Compound	Symmetry	Method	Volume [Å³ per atom]
LuYAl2O6	Pmc21	DFT (r2SCAN)	10.1